First-principles data

Q: What does rev-vdW-DF2 give for a sheet of SnPtS2Se2 in Pm (2 layers) (remark: doubtful)?
A: The electron affinity (EA) is 4.70 eV.

Task: estimate the DFT (PBE) result for the (11-20) surface of ScInN2 in R-3m (9.8 Å film).
Answer: electron affinity (EA) 3.52 eV

Q: What does r2SCAN meta-GGA give for a (100)-oriented SnCO4 surface in I-4 (thickness t = 9.7 Å)?
A: The electron affinity (EA) is 6.23 eV.

Q: What does DFT (PBEsol) give for the (11-20) surface of In2PAs in R3m (6.3 Å film)?
A: The electron affinity (EA) is 4.61 eV.

Q: What does HSE06@PBE give for a freestanding sheet of ordered MoS0.5Se1.5 in Cm (layer count 1) (remark: doubtful)?
A: The electron affinity (EA) is 3.30 eV.

Q: What does HSE06 hybrid DFT give for a neutral S vacancy (next to 2 Bi and 4 Sb) in a sheet of BiSbSTe2 (20-atom cell)?
A: The electron affinity (EA) is 3.91 eV.

Q: What does LDA+SOC give for a freestanding sheet of β-GaSe (3 ML)?
A: The electron affinity (EA) is 4.33 eV.
In the lab, GaSe (phase not stated) shows an electron affinity of 3.35 eV.

Task: estimate the DFT (PBE) result for a freestanding sheet of Ta2MoO8 (remark: doubtful).
Answer: electron affinity (EA) 6.96 eV

Q: What does HSE06 hybrid DFT give for a sheet of BiSb3Se2Te4 in Cm (1 layer)?
A: The electron affinity (EA) is 4.19 eV.

Q: What does WC give for a (0001)-oriented beta-Si3N4 surface (thickness t = 5.9 Å)?
A: The electron affinity (EA) is 3.88 eV.
In experiments on Si3N4 (amorphous), the electron affinity is 2 eV.

Task: estimate the r2SCAN+rVV10 result for a freestanding sheet of rhombohedral BN (2 ML) (remark: doubtful).
Answer: electron affinity (EA) 1.06 eV
When BN (cubic, F-43m) is measured, the electron affinity is -0.3 eV.

Q: What does PBE0@PBE give for a (111)-oriented vacancy-ordered double perovskite Cs2TeI6 surface (thickness t = 20.1 Å)?
A: The electron affinity (EA) is 3.82 eV.

Task: estimate the DFT-LDA result for a sheet of Bi2InSbS2Te4 in Pm (2 layers) (remark: doubtful).
Answer: electron affinity (EA) 4.64 eV

Q: What does optB88-vdW give for a freestanding sheet of ordered BiBr2.5Cl0.5 (remark: doubtful)?
A: The electron affinity (EA) is 4.52 eV.

Q: What does PBE0@PBE give for a (001) surface slab of SrS (~12 Å thick, outermost Sr replaced by Mg)?
A: The electron affinity (EA) is 3.69 eV.

Q: What does DFT-LDA give for a (11-20)-oriented ordered In0.25Ga0.5Al0.25Sb surface in P3m1 (thickness t = 8.8 Å)?
A: The electron affinity (EA) is 4.07 eV.